{"formula": "melilite-type Sr2MgSi2O7", "xc": "r²SCAN", "shear modulus [GPa]": 48, "modulus of elasticity [GPa]": 123}
{"formula": "Ti2W3Pt", "sg": "P4/mmm", "xc": "r²SCAN", "shear modulus [GPa]": 100, "modulus of elasticity [GPa]": 263}
{"formula": "AgGaSn7", "sg": "P-43m", "xc": "r2SCAN+rVV10", "shear modulus [GPa]": 19, "modulus of elasticity [GPa]": 51}
{"formula": "Sc3MnC4", "sg": "Immm", "xc": "r²SCAN", "shear modulus [GPa]": 133, "modulus of elasticity [GPa]": 315}